When the Pt_Si defect in 3C-SiC (3C polytype, charge +1, spin 1/2, about C1 symmetry, nucleus: Pt with 4 C at 2.01 to 2.03 Å, part of the defect and with the most spin) is calculated with DD-PBE0 on HSE06 geometries, the spin-up minus spin-down electron count in the atom's Voronoi cell is 0.275 electrons.
When a substitutional vanadium impurity at the Ti site in rutile TiO2 in No. 136 (charge 0, spin 1/2, about C2v symmetry, nucleus: O with 1 V at 1.73 Å and 2 Ti at 2.11 to 2.12 Å, 1.73 Å from the atom with the most spin) is calculated with HSE (remark: its structure isn't quite that of the measured centre), the ¹⁷O A-tensor eigenvalue of smallest magnitude is 5.78 MHz, the intermediate-magnitude principal value of the ¹⁷O hyperfine tensor is 8.09 MHz, the ¹⁷O principal hyperfine coupling constant (largest in magnitude) is 15.4 MHz and the core-polarization contribution to the ¹⁷O isotropic hyperfine coupling constant is -8.94 MHz.
When GaSb in No. 216 (relaxed [100] tensile loading at a fixed hydrostatic pressure of −2 GPa, stress and strain measured from equilibrium at that pressure) is calculated with r²SCAN, the transverse strain ε_[010] under an applied tensile strain of 15% is -2.6 %, the transverse strain ε_[010] under an applied tensile strain of 17.5% is -2.8 %, the transverse strain ε_[010] under an applied tensile strain of 20% is -3.0 %, the transverse strain ε_[010] under an applied tensile strain of 22.5% is -3.3 %, the transverse strain ε_[010] under an applied tensile strain of 25% is -3.6 % and the transverse strain ε_[010] under an applied tensile strain of 27.5% is -3.9 %.
We ran optB88-vdW//rev-vdW-DF2 on the reaction Hf(NH)Br* → Hf(HBr)N* on Hf/N-terminated HfN(100) (remark: the same calculation in rev-vdW-DF2 missed its lab check; the path's real top is probably higher; only an estimate, as no saddle converged) and found that its reaction barrier measured from the adsorbed reactant is 3.43 eV.
When the removal of one surface atom as SiBr4(g) on rearranged form of bare C54-TiSi2(001), after adsorbing 7.7 Br per nm² (1.57 nm² cell) is calculated with r2SCAN+rVV10 (remark: not checked against measurements; a rebuilt layer, which a real surface needn't reach; an upper bound; r2SCAN+rVV10's magnetism here may be an artefact), the energy required for removal at the least strongly held site found, any ligands being taken from the surface is 2.32 eV.
We ran r²SCAN on PtCoO2 in No. 166 (delafossite structure, in shear on (0001) along [0-110], other stresses relaxed) (remark: run without spin, though a magnetic state lies lower at the highest stress) and found that its length of the most stretched Pt–O bond at 0% shear strain is 1.999 angstrom, its length of the most stretched Pt–O bond at 1.4% shear strain is 1.999 angstrom, its length of the most stretched Pt–O bond at 3.5% shear strain is 2.000 angstrom, its length of the most stretched Pt–O bond at 7% shear strain is 2.003 angstrom, its length of the most stretched Pt–O bond at 10.5% shear strain is 2.007 angstrom and its length of the most stretched Pt–O bond at 14% shear strain is 2.014 angstrom.
When a Zn atom (bonded to 4 O at 1.93 to 2.04 Å) in amorphous In-Zn mixed oxide with a molar In-to-Zn ratio of 1:2 (defect-free, melt-quenched sample 7) is calculated with r2SCAN with semicore states (remark: such values missed their lab check; a learned potential made the glass), the ⁶⁷Zn quadrupole coupling constant (C_Q) is -18.3 MHz.
We ran r2SCAN molecular dynamics on a recoiling N atom in GaN in P63mc (wurtzite structure, bonded to 4 Ga, 192-atom cell at 0 K, kicked along [-1 0.57 0.43 0.55], 33° from pointing at a bonded neighbour, on a line that passes 1.1 Å from the Ga atom 1.6 Å ahead, one trajectory after a recoil of 17.2 eV) and found that its number of surviving Ga vacancies is 0.00, its number of surviving N vacancies is 1, its total number of atoms left in interstitial, off-lattice or antisite positions is 2, its like-atom replacement count is 0.00 and its distance between the initial and final positions of the primary knock-on atom (PKA) is 4.1 angstrom.